First-principles data

bare Si(100), with buckled dimers (p(2×2)) versus amorphous SiO2 with 4.1 OH per nm², initial uptake of SiH4 with no inhibitor, precursor at 10 Pa; transition-state theory on rev-vdW-DF2//r²SCAN+rVV10 (no better than guessing on published processes) (remark: this method missed its lab check on sticking probabilities; first steps on ideal surfaces, not a film's selectivity; one patch of a glass that a learned potential made; the limits are for a further step that takes 1 s or no time; the slab has a lower form; this approach missed its lab check on selectivity); lower bound on log10 of the uptake rate on bare silicon relative to SiO2 at 600 °C: 5.7; upper bound on log₁₀[r_uptake(bare Si)/r_uptake(SiO2)] at T = 600 °C: 7.2